rev-vdW-DF2 predicts that atomic O adsorbed as a layer on the Si-terminated (10-12) face of NbSi<sub>2</sub> (9.8 O atoms/nm²) (remark: this method missed its lab check on pure metals; the layer reconstructs the surface, and other reconstructions may be lower; metastable, as a structure with one of the layer's atoms under the surface lies lower) has a per-O average adsorption energy relative to gaseous H<sub>2</sub>O minus gaseous H<sub>2</sub>, negative if exothermic of -1.39 eV.